DFT results

TaAuO<sub>3</sub> in R-3c, #167 by DFT (PBEsol) (remark: without LO-TO splitting) → top optical phonon 850 cm⁻¹
ScZrZn in P4/nmm by DFT (r2SCAN) → resistivity times mean free path, ρλ (along c) 29.59 10⁻¹⁶ Ω m²
Ca<sub>4</sub>AsSeSCl in I-4m2, #119, under uniaxial strain of +1% in the [100] direction by DFT (r2SCAN) → lowest optical phonon at the zone centre (negative if imaginary) 93.84 cm⁻¹, mean electronic relative permittivity 5.238, long-wavelength refractive index (mean over directions) 2.289
B<sub>7</sub>N<sub>6</sub>P in R3m, #160 by mBEEF → density of states within about 0.4 eV of the Fermi level 0.054 states/eV per atom
Zr2MoAu in P4/mmm, +1.5% shear strain between [100] and [001] by DFT (r2SCAN) → lowest optical phonon at the zone centre (negative if imaginary) 102.2 cm⁻¹
Sn<sub>3</sub>PbS<sub>4</sub> in Cmmm, #65 by PET-OMat-S (machine-learned potential) → energy of formation -0.45 eV per atom
MoPtAl2 in P4/mmm by DFT (r2SCAN) → volume 14.6 Å³ per atom
V2Al3 in C2/m by DFT (PBEsol) (remark: without LO-TO splitting) → top optical phonon 370 cm⁻¹
Dy2CuAu in Fm-3m by SevenNet-l3i5 (machine-learned potential) → volume 22.2 Å³ per atom
Ta<sub>2</sub>PbO<sub>6</sub> in P4/mmm, #123, under uniaxial strain of +2.25% in the [001] direction by DFT (r2SCAN) → mean transverse strain -0.572 %
rock-salt InN in Fm-3m, #225, under biaxial strain of -2.4% in the (110) plane by SOGGA → energy relative to the unstrained cell 17.82 meV/atom, mean in-plane stress, positive in tension -9.596 GPa
PbHgSe<sub>2</sub> in Pmc2<sub>1</sub>, #26 by HLE17 → hole mass (harmonic mean over directions) 0.729 m_e
BiFeTiNaO<sub>6</sub> in R3, #146 by DFT (PBEsol) (remark: doubtful: the cell and its end members may not have kept one structure) → energy of mixing from NaFe2BiO6 and NaTi2BiO6 in the R3 structure 19.16 meV/atom
Al<sub>2</sub>CuSe<sub>3</sub>Br in Cm, #8 by DFT (LDA) → energy of formation -0.83 eV per atom
SnGeS<sub>4</sub> in I-4, #82, under biaxial strain of +1.5% in the (100) plane by sX-LDA → theoretical smallest direct gap 2.763 eV, energy relative to the unstrained cell 4.682 meV/atom, mean in-plane stress, positive in tension 0.899 GPa
HfCa<sub>4</sub>Ba<sub>2</sub>O<sub>8</sub> in I4/mmm, #139 by DFT (r2SCAN) → highest zone-centre vibration of the computed cell 597.5 cm⁻¹